Computed values

| Compound | Symmetry | Case | Theory | Remark | Result |
|---|---|---|---|---|---|
| Ni₉InSn₂ | P6̄m2 | - | AM05 | - | volume 13.4 Å3/atom |
| ordered Ba₂CaSn₀.₅Ge₀.₅Te₄ | C2/m | - | GLLB-SC | doubtful | hole effective mass mh* harmonically averaged over directions 0.924 m₀ |
| Ga₆AlAs₆Sb | R3m | -3% (112̄0) biaxial strain | r²SCAN | - | strain energy Es 21.54 meV per atom; avg. in-plane stress (+ = tension) -4.915 GPa |
| In₅GaSb₅As | P3m1 | - | PET-OMAD-S (machine-learned potential) | - | lowest optical-branch frequency at the BZ center (negative for an imaginary mode) 23.60 cm^-1 |